Simulation summary

compound & symmetry & case & theory & calculated energy gap [eV] \\
\hline
BaIn4IrRh2 (10-10) & R-3m & 3.9-Å-thick slab & HSE06 hybrid DFT & 0.00 \\